Simulation summary

Within optB88-vdW, AlCaGa (P63/mmc) is found to have a density of states within about 0.4 eV of the Fermi energy of 0.412 states/eV per atom.
FeMg4Ni4Ru3Ta4 (P-43m) was studied in SG4, where its density of states within about 0.4 eV of the Fermi energy equals 0.666 states/eV per atom.
Within GGA-PBEsol, CoGeSi (Pnma) is found to have a density of states within about 0.4 eV of the Fermi energy of 0.498 states/eV per atom.
C2PbTi (P3m1) was studied in r2SCAN+rVV10, where its density of states within about 0.4 eV of the Fermi energy equals 0.245 states/eV per atom.
Within r2SCAN+rVV10, B6Mo2Sc (P6/mmm) is found to have a density of states within about 0.4 eV of the Fermi energy of 0.391 states/eV per atom.
MnNi2Zn (R-3m) was studied in GGA-PBEsol (remark: not the ground state), where its density of states within about 0.4 eV of the Fermi energy equals 0.691 states/eV per atom and its maximum site-projected spin moment equals 3.310 μB.
Within rev-vdW-DF2, simple cubic Si (R-3m before relaxation) is found to have a density of states within about 0.4 eV of the Fermi energy of 0.450 states/eV per atom and a ΔE (vs. Pm-3m phase) of 3.84 meV per atom.
spinel CuRh2S4 (Fd-3m) was studied in SCAN+rVV10 (remark: doubtful: the average over energy may be far from the value at the Fermi level itself, and can even change the other way), where its density of states within about 0.4 eV of the Fermi energy equals 0.481 states/eV per atom.
Within GGA-PBEsol, Fe5Ni4Si3 (C2/m) is found to have a density of states within about 0.4 eV of the Fermi energy of 0.848 states/eV per atom, a spin polarization around the Fermi energy of -26.46 %, a maximum site-projected spin moment of 2.488 μB and a relative energy vs. the Imm2 ordering with 67% heteroatomic pairs of -11.99 meV per atom.
O7Y5 (C2/m) (under uniaxial strain of +1.5% in the [010] direction) was studied in r²SCAN, where its density of states within about 0.4 eV of the Fermi energy equals 0.139 states/eV per atom, its energy relative to the unstrained structure equals 2.364 meV per atom and its axial stress under uniaxial loading (tensile positive) equals 3.703 GPa.
CoPd3Pt3 (R3m) (FM) was studied in GGA-PBEsol, where its density of states within about 0.4 eV of the Fermi energy equals 1.406 states/eV per atom, its spin polarization around the Fermi energy equals -14.13 % and its maximum site-projected spin moment equals 2.000 μB.
Within r2SCAN+D3(BJ), Se (Cmme) (at 4.5 GPa) (remark: doubtful: the cell's symmetry or starting geometry may have kept it from a lower structure) is found to have a density of states within about 0.4 eV of the Fermi energy of 0.528 states/eV per atom.
Within rev-vdW-DF2, MoSnTe4 (Cmc21) (in the unit cell of ZrSnTe4) is found to have a density of states within about 0.4 eV of the Fermi energy of 0.535 states/eV per atom, a spin polarization around the Fermi energy of -1.25 % and a maximum site-projected spin moment of 0.745 μB.
Within rVV10, Co2AlSi (Fm-3m) (spins alternating (110) planes) is found to have a density of states within about 0.4 eV of the Fermi energy of 0.772 states/eV per atom, a maximum site-projected spin moment of 0.000 μB and a relative energy (reference: run with ferromagnetic initial moments) of 51.60 meV per Co atom.
Sb4Se3 (R-3m) was studied in MS0, where its density of states within about 0.4 eV of the Fermi energy equals 0.117 states/eV per atom.
NbMoSe4 (P-3m1) (-0.75% uniaxial strain along [11-20]) was studied in TM, where its density of states within about 0.4 eV of the Fermi energy equals 0.393 states/eV per atom.
AlFe5Ni6 (Immm) (under uniaxial strain of -0.75% in the [001] direction) was studied in r²SCAN, where its density of states within about 0.4 eV of the Fermi energy equals 0.583 states/eV per atom, its spin polarization around the Fermi energy equals -48.09 % and its maximum site-projected spin moment equals 2.938 μB.
Mo3Nb2Se10 (Cm) was studied in optB88-vdW, where its density of states within about 0.4 eV of the Fermi energy equals 0.320 states/eV per atom.
GePd5 (Cmme) was studied in WC, where its density of states within about 0.4 eV of the Fermi energy equals 0.819 states/eV per atom.
Ba5Ga5Sn (P-6m2) ((0001) in-plane biaxial strain of -1.2%) was studied in r²SCAN, where its density of states within about 0.4 eV of the Fermi energy equals 0.375 states/eV per atom, its energy relative to the unstrained structure equals 2.314 meV per atom and its average in-plane normal stress (+ tensile, − compressive) equals -0.769 GPa.
Within r2SCAN+SOC, TiNb11 (Cmmm) (-3% uniaxial strain along [100], other dimensions held) is found to have a density of states within about 0.4 eV of the Fermi energy of 1.362 states/eV per atom.
Co8MoNb2Ta (P3m1) (at 2.5 GPa) was studied in HSE, where its density of states within about 0.4 eV of the Fermi energy equals 0.490 states/eV per atom, its spin polarization around the Fermi energy equals -6.81 % and its maximum site-projected spin moment equals 2.212 μB.
Ir2CoPt (P4mm) (spins 90° spiral) was studied in rVV10, where its density of states within about 0.4 eV of the Fermi energy equals 1.380 states/eV per atom and its maximum site-projected spin moment equals 1.385 μB.
Ni6Pd2SbSn3 (Pmm2) was studied in r²SCAN, where its density of states within about 0.4 eV of the Fermi energy equals 0.616 states/eV per atom.